First-principles data

crystal, space group, functional, E_form [eV per atom]
KLa2PaO6, P-3m1, r²SCAN, -3.5
NaAs3O4Cl2, P1, r2SCAN+rVV10, -1.4
SmCu2Ge2, I4/mmm, r²SCAN, -0.6
BaSnP, P4/nmm, optB86b-vdW, -0.8
CaZnIn2, I4/mcm, r2SCAN+rVV10, -0.3
Ba8RhBi, R-3, r²SCAN, -0.3
LaCu2Si2, I4/mmm, r²SCAN, -0.4
cubic rubidium magnesium fluoride, -, r²SCAN, -3.5
YInGe2Te6, R3, r2SCAN+rVV10, -0.6
ZnAsP, I212121, HSE06, -0.2
LiHgSI, Pna21, r2SCAN+rVV10, -0.8
CdHTeF, P6_3, r²SCAN, -1.1
LuRu3H8, Pm-3m, r²SCAN, -0.1
Nb2Be2Al, Fdd2, r²SCAN, -0.3
cubic antiperovskite Na3OCl, -, HSE06+D3, -1.6
K2BeGeS4, I-42m, r2SCAN+rVV10, -1.1
monoclinic LiYO2, -, r2SCAN+rVV10, -3.2
MgNiH2, P4/mmm, r²SCAN, -0.2
Tl2NiMnO6, R3, HSE06, -1.1
RaTeI, Pnma, r2SCAN+rVV10, -1.7
MgAl2GeAs4, I-4, r2SCAN+rVV10, -0.4
Hg3SO4, P2/c, r2SCAN+rVV10, -0.9
RbTl2BSe3, P2_13, r2SCAN+rVV10, -0.6
SrPt6P2, Pa-3, r²SCAN, -0.7
Na6P2O5S3, P1, r2SCAN+rVV10, -1.9
ZrMnAs, P-62m, r²SCAN, -0.9
Li3MoO4(OH), Cc, r2SCAN+rVV10, -2.1
Ba3MoN3H, P-6m2, HSE06, -0.5
SrZnGeO4, I-4, PBEsol, -2.1
lithium tetrasilicate, R3, r2SCAN+rVV10, -2.9
PoTe, P-3m1, r²SCAN, 0.0
NaCaAu4, F-43m, r²SCAN, -0.5